Crystal & Symmetry & System & Functional & Bulk modulus B$_0$ [GPa] \\
\hline
Ti$_3$TaSiC$_2$ & Cmcm, no. 63 & - & PET-MAD-S 1.6 (machine-learned potential) & 189 \\
Ag$_3$AuY$_2$ & P4mm, no. 99 & - & DFT (r2SCAN) & 87 \\
NiGeO$_3$ & Cmcm, no. 63 & - & CHGNet 0.3.0 (machine-learned potential) & 163 \\
Al$_2$FeSc$_6$ & P$\bar{6}$2m, no. 189 & - & MACE-MPA-0 (machine-learned potential) & 63 \\
TiPt$_2$TeSe$_5$ & Cm, no. 8 & cell parameters taken from Pt$_2$PdTeSe$_5$ & DFT (PBEsol) & 66 \\
AuVZr$_2$ & P4/mmm, no. 123 & - & DFT (r2SCAN) & 134 \\
Ni$_6$TiSi & P4/mmm, no. 123 & - & hybrid DFT (HSE06) & 223 \\
SnInAl$_2$Cu$_2$Sc$_2$ & Cmmm, no. 65 & - & hybrid DFT (HSE06) & 86 \\